compound; symmetry; case; method; remark; result
MoSi2; I4/mmm; brittle cleavage along a (001) sheet of Sb solutes occupying Si lattice sites, C11b structure, 2.44 Sb per nm² or 1 per 4 primitive cells of the plane, charge-neutral cell, cleaved between atomic planes 1.33 Å apart, Si-terminated on both sides; PBEsol on rescaled r2SCAN geometries; not checked against measurements; "change in the rigid work of separation per Sb atom (from the pure crystal's) -2.00 eV; peak traction (in rigid separation, estimated at r2SCAN's peak opening) 31.6 GPa; relative change in the peak traction (from the pure crystal's, estimated at r2SCAN's peak opening) -11.8 %"
CoSi2; Fm-3m; brittle cleavage along a (111) sheet of Sb solutes occupying Si lattice sites, CaF2-type structure, Sb areal density 2.05 nm⁻² or 1 per 4 in-plane primitive cells, neutral supercell, cut between layers spaced 1.53 Å, Si outermost on both faces; r2SCAN; not checked against measurements; "change in the rigid work of separation per Sb atom (from the pure crystal's) -1.69 eV; peak traction (in rigid separation) 26.2 GPa; relative change in the peak traction (from the pure crystal's) -14.7 %"